| Crystal | Space group | Method | Remark | Result |
|---|---|---|---|---|
| GaYZn3 | #107 | r²SCAN | metallic, and in good metals electrons carry most of the heat | ratio of bulk modulus to shear modulus 1.78; longitudinal wave velocity 4.79 km s⁻¹; transverse wave speed c_T 2.72 km s⁻¹; average acoustic velocity 3.02 km s⁻¹; Debye temperature 345 K; minimum lattice thermal conductivity κ_min 0.84 W m⁻¹ K⁻¹ |
| Cl5Rb2V | #42 | r2SCAN+U+rVV10 | - | magnetic moment per atom 0.00 Bohr magnetons per atom |
| MgNiVO(PO4)2 | Pnma | HSE06 | - | theoretical direct band gap 3.65 eV |
| Sc2TlP | R-3m | r²SCAN | - | color coordinate L* 73; CIE a* 2; b* (CIELAB color) 1; C* 2 |
| UCo2Si2 | I4/mmm | r²SCAN | metallic, and in good metals electrons carry most of the heat | ratio of bulk modulus to shear modulus 1.60; longitudinal wave velocity 5.52 km s⁻¹; transverse wave speed c_T 3.22 km s⁻¹; average acoustic velocity 3.58 km s⁻¹; Debye temperature 434 K; minimum lattice thermal conductivity κ_min 1.1 W m⁻¹ K⁻¹ |
| Cr2MnS2Se2 | #216 | HSE06 | - | theoretical energy band gap 1.50 eV |
| Ba2HfS4 | P21/m | r2SCAN+rVV10 | - | average Bader charge of Ba 1.51 e; average Bader charge of Hf 2.04 e; average Bader charge of S -1.27 e |
| BaPtZn3 | #74 | r²SCAN | - | Ba 5p PDOS per atom integrated over occupied states 6.0; Ba 5p-band center vs. E_F (occupied states) -14.22 eV; Pt 5d PDOS per atom integrated over occupied states 9.4; Pt 5d-band center vs. E_F (occupied states) -3.56 eV; Zn 3d PDOS per atom integrated over occupied states 10; Zn 3d-band center vs. E_F (occupied states) -7.44 eV |